Computed values

Task: estimate the PBE0 result for Cd₃Hg₃SeTe₅ [Pmm2].
Answer: theoretical bandgap 1.14 eV

Q: What does PET-OMat-S (machine-learned potential) give for Zn₅S₂SeTe₂ [R3m] (remark: without LO-TO splitting)?
A: The ω_max(Γ) is 308 cm^-1.